First-principles data

Q: What does PBEsol on r2SCAN+rVV10 geometries give for a free-standing HfO$_2$ slab (parent phase: polar orthorhombic Pca21, orientation: (011), cation layers: 8) (polar axis [001], HF-covered surfaces (3 HF/37 Å² each)) (remark: not checked against measurements; sensitive to the arrangement of H)?
A: The ΔE$_{vac}$ (P+ surface minus P− surface) is -1.53 eV.

Task: estimate the HSE06 on r2SCAN+rVV10 geometries result for a free-standing (001) film of 6 cation layers cut from polar orthorhombic (Pca21) Hf0.5Zr0.5O2 (polar axis c, Hf and Zr in alternate planes, in-plane lattice relaxed, with areas as cut, with 1 × (OH⁻ added on the positive face and H⁺ added on the negative face) per 26 Å² cell) (remark: not checked against measurements; sensitive to the arrangement of H).
Answer: ΔE$_{vac}$ (P+ surface minus P− surface) 0.25 eV

Task: estimate the LDA on r2SCAN+rVV10 geometries result for a free-standing ZrO$_2$ slab (parent phase: polar orthorhombic Pca21, orientation: (011), cation layers: 8) (polar axis [001], coverage of 1 H$_2$O per 38 Å² on each face, with 1 H⁺ per 38 Å² shifted from the positive face to the negative face) (remark: not checked against measurements; sensitive to the arrangement of H).
Answer: ΔE$_{vac}$ (P+ surface minus P− surface) 0.02 eV